YZrGe in P4/nmm, No. 129 was studied in PET-OMat-S (machine-learned potential), where its formation energy per atom equals -0.7 eV per atom.
LaAgZn<sub>2</sub> in F-43m, No. 216 was studied in DFT (r2SCAN), where its formation energy per atom equals -0.2 eV per atom.
Within DFT-LDA, Ag<sub>2</sub>Al in C2/c, No. 15 (remark: doubtful: it includes the strain energy of another functional's geometry) is found to have a formation energy per atom of -0.1 eV per atom.
Within DFT-LDA, Ti<sub>3</sub>NbN<sub>4</sub> in Pm-3m, No. 221 is found to have a formation energy per atom of -2.0 eV per atom.
Ti<sub>3</sub>Pt<sub>5</sub> in P4/mmm, No. 123 was studied in hybrid DFT (HSE06), where its formation energy per atom equals -1.1 eV per atom.
Within SCAN, CdZnTe2 in I-42d (remark: doubtful: it includes the strain energy of another functional's geometry) is found to have a formation energy per atom of -0.5 eV per atom.
Ir<sub>6</sub>Ge<sub>2</sub>Si in P-6, No. 174 was studied in hybrid DFT (HSE06), where its formation energy per atom equals -0.2 eV per atom.
Within DFT (r2SCAN), RbAgTe in P4/nmm, No. 129 is found to have a formation energy per atom of -0.7 eV per atom.